Simulation summary

- Al2Sb6Sr5 [Pbam], temperature: 300, bands: hse06, carriers: electrons, doping: 19: perturbation theory (r2SCAN) electronic permittivity, as AMSET was given it 10.6
- Au2S [Pn-3m], temperature: 600, bands: hse06, carriers: holes, doping: 19: perturbation theory (r2SCAN) electronic permittivity, as AMSET was given it 6.9
- Cs4HgGa12Sb6P4 [I-42m]: perturbation theory (r2SCAN) electronic permittivity, as AMSET was given it 14.8
- ScSe2Te2Y [P2_1/c], temperature: 600, bands: hse06, carriers: electrons, doping: 19: perturbation theory (r2SCAN) electronic permittivity, as AMSET was given it 16.8